Simulation summary

crystal, space group, system, theory, remark, result
CaO, "Fm3̄m, No. 225", "cleavage along the (100) plane, calcium and oxygen in the top layer of each fracture surface, split between planes spaced 2.40 Å apart", DFT (r2SCAN), -, traction at a rigid opening displacement of 0.15 Å 8.54 GPa; traction at a rigid opening displacement of 0.3 Å 11.8 GPa; traction at a rigid opening displacement of 0.45 Å 12.5 GPa; traction at a rigid opening displacement of 0.6 Å 11.9 GPa; traction at a rigid opening displacement of 0.8 Å 10.2 GPa; traction at a rigid opening displacement of 1.05 Å 7.75 GPa
Mo, "Im3̄m, No. 229", "decohesion at a (100) layer of platinum atoms substituting for molybdenum, platinum sheet concentration 2.52/nm², equivalent to 1 in every 4 primitive planar cells, neutral supercell, split at an interlayer distance of 1.58 Å", DFT (r2SCAN), r2SCAN probably overstates the clean faces' magnetism, traction at a rigid opening displacement of 0.25 Å 25.8 GPa; traction at a rigid opening displacement of 0.45 Å 34.9 GPa; traction at a rigid opening displacement of 0.65 Å 37.8 GPa; traction at a rigid opening displacement of 0.9 Å 35.7 GPa; traction at a rigid opening displacement of 1.4 Å 26.0 GPa; traction at a rigid opening displacement of 2.2 Å 11.6 GPa